HSE06+D3 gives S3Sb6Se2Te4 (space group Cm) a calculated smallest direct gap of 0.652 eV.
r2SCAN predicts that AlGaLi2Se4 (space group P-42m) has a volume of 22.9 Å³/atom.
r2SCAN+SOC predicts that the (0001) facet of Mg4Pt3 (space group R-3m) (14.1 Å thick film) (remark: doubtful) has a density of states within about 0.2 eV of the Fermi level of 0.342 states/eV per atom.
PET-MAD-S 1.6 (machine-learned potential) predicts that Ag2Nb3 (space group I4/mmm) has an elastic constant C44 of 46.51 GPa, a Poisson's ratio (Hill average) of 0.368, a longitudinal speed of sound in a polycrystal of 4.568 km/s, a transverse speed of sound in a polycrystal of 2.089 km/s and an elastic Debye temperature of 268.9 K.